First-principles data

At the HSE06 level, a neutral Ti-on-La antisite in LaTi2Rh2 (I4/mmm) (25-atom cell, from the pure elements) (remark: doubtful: it includes the strain energy of another functional's geometry) shows a formation energy of 2.2 eV.